Computed values

PBEsol, quasi-harmonic to first order predicts that tetragonal BaCaLa2O2F6 (P4mm) has an αL (directional mean, 300 K, PBEsol) of 18.2 ppm/K, a mode-averaged Grüneisen parameter at room temperature calculated with the PBEsol functional of 2.10, a PBEsol thermal pressure coefficient at room temperature of 4.85 MPa/K, an a-axis thermal expansion coefficient at room temperature (PBEsol) of 19.1 ppm/K, a PBEsol linear thermal expansion coefficient along the b axis at room temperature of 19.1 ppm/K and a c-axis coefficient of thermal expansion αc at room temperature calculated with PBEsol of 16.4 ppm/K.
PBEsol, quasi-harmonic to first order predicts that hexagonal WRu3 (P6_3/mmc) has an αL (directional mean, 300 K, PBEsol) of 6.4 ppm/K, a linear thermal expansivity α averaged from 300 K to 1000 K using the PBEsol functional of 6.8 ppm/K, a mode-averaged Grüneisen parameter at room temperature calculated with the PBEsol functional of 2.22 and a PBEsol thermal pressure coefficient at room temperature of 6.39 MPa/K.